crystal & system & method & remark & ΔE_ads (negative for stable adsorption) [eV] \\
\hline
NO on MeCp-covered Ru(0001) (MeCp coverage 1.9 nm⁻²) & 1.59 nm² cell & r2SCAN+rVV10//rev-vdW-DF2 & the same calculation in rev-vdW-DF2 missed its lab check on clean surfaces & -3.05 \\